Calculated properties

compound	space group	case	theory	remark	result	expt.
NiAl7 intermetallic	I4/mmm	biaxial ε∥ = +1.2%, (001) plane	PET-OMAD-S (machine-learned potential)	without LO-TO splitting	maximum zone-center phonon frequency (no LO-TO splitting) 355 cm⁻¹	-
sodium barium indium phosphide (NaBaIn3P4)	P-43m	-	RPBE+D3	-	volume per atom 29.8 A^3/atom	-
platinum nickel silicide (PtNiSi2)	Pmn21	biaxial ε∥ = +1.6%, (100) plane	PBE	-	maximum distance from Pt to its first-shell neighbors 2.855 angstrom; out-of-plane strain normal to (100) -2.083 %	-
InGaAs2	P-4m2	on the lattice of InGaSb2	HSE06	-	computed band gap Eg 0.00 eV	Ga0.5In0.5As (alloy): band gap = 0.8 eV (polycrystal, 100 K, direct, n = 5e16 to 2.5e18 cm-3, photoconductivity)
GeSn2N4	Pm	-	SevenNet-0 (machine-learned potential)	-	B0 94 GPa	-
yttrium scandium tantalum oxide (YScTa2O8)	P2	-	PBEsol	doubtful	average electron effective mass 1.75 m_0	-
cubic strontium stannate	Pm-3m	-	PBE	-	formation energy from the elements -2.20 eV/atom	-
potassium silver bromide (K2AgBr3)	P-3m1	-	PBEsol	without LO-TO splitting	maximum zone-center phonon frequency (no LO-TO splitting) 163 cm⁻¹	-
ZrAl2Sn intermetallic	Pmm2	-	PBEsol	-	formation energy from the elements -0.23 eV/atom	-
indium gallium aluminum sulfide (In2GaAlS6)	P-6m2	at 3 GPa	PBE	-	volume per atom 20.7 A^3/atom	-
Mg4SiGe3	Amm2	-	PET-OMat-S (machine-learned potential)	-	volume per atom 19.5 A^3/atom	-
cubic cesium lead chloride	Pm-3m	-	HSE06@PBE	-	computed band gap Eg 2.78 eV	-
Hg3AsBi	Cmme	-	AM05	doubtful: it relaxed to a cell whose proportions differ from the given one's by over 8%	DOS within ~0.2 eV of EF 0.313 states/eV per atom	-
BaCoCO2	P4/mmm	-	CHGNet 0.3.0 (machine-learned potential)	without LO-TO splitting	maximum zone-center phonon frequency (no LO-TO splitting) 403 cm⁻¹	-
Ru7Co intermetallic	Amm2	[001] axis strained uniaxially by +1%	PET-OMat-S (machine-learned potential)	-	strain energy Es 1.801 meV per atom; uniaxial stress (tension positive) 4.191 GPa	-
Cd3HgS3Se	P3m1	-	PET-MAD-S 1.6 (machine-learned potential)	-	formation energy from the elements -0.66 eV/atom	-
ordered Si0.5Ge0.5	I-4m2	-	LDA (VWN)	-	DOS within ~0.2 eV of EF 0.377 states/eV per atom; average Fermi velocity 13.03 10⁵ m/s	-
GdScO3	Pnma	+3% uniaxial strain along [100]	WC	-	maximum atom-resolved spin moment 6.907 Bohr magnetons	-
TaZn2 intermetallic	Cmmm	[001] axis strained uniaxially by -1.6%	PBEsol	-	DOS within ~0.2 eV of EF 0.295 states/eV per atom; strain energy Es 1.612 meV per atom; uniaxial stress (tension positive) -1.722 GPa	-
calcium tin zinc oxide (CaSn2ZnO4)	I4mm	-	PBE+D3(BJ)	-	lattice parameter a 5.558 angstrom; c 9.122 angstrom; calculated density 4.795 g/cc; average nearest-neighbor distance 2.091 angstrom; shortest Zn–X distance (X in the first shell) 2.003 angstrom; maximum distance from Zn to its first-shell neighbors 2.003 angstrom	-
tin silicide (SnSi11)	Cm	-	LDA	doubtful: it includes the strain energy of another functional's geometry	formation energy from the elements 0.14 eV/atom	-
LaYAl2O6	R32	-1.6% uniaxial strain along [0001]	PBE	-	strain energy Es 2.980 meV per atom; uniaxial stress (tension positive) -5.451 GPa	-
SnGeSi2O8	P2/m	under biaxial strain of +2.4% in the (001) plane, other dimensions fixed	AM05	-	computed band gap Eg 1.54 eV	-
calcium chromium gallium oxide (CaCr2Ga2O7)	C2/c	-	PBE+U	-	maximum atom-resolved spin moment 2.940 Bohr magnetons	-